formula; space group; functional; result
Tl3YSc2Se6; C2/m; r2SCAN+rVV10; "field gradient Vzz (Y) 1.32 ×10²¹ V/m²; field gradient's asymmetry (Y) 0.58; field gradient Vzz (Sc) 0.164 ×10²¹ V/m²; field gradient's asymmetry (Sc) 0.28; quadrupole coupling size (Sc) 0.874 MHz; highest NQR line (Sc) 0.186 MHz"
ZrPdAuAl; P63mc; r²SCAN; "field gradient Vzz (Zr) -7.33 ×10²¹ V/m²; field gradient's asymmetry (Zr) 0.00; quadrupole coupling size (Zr) 31.2 MHz; highest NQR line (Zr) 9.36 MHz; field gradient Vzz (Pd) 0.54 ×10²¹ V/m²; field gradient's asymmetry (Pd) 0.00"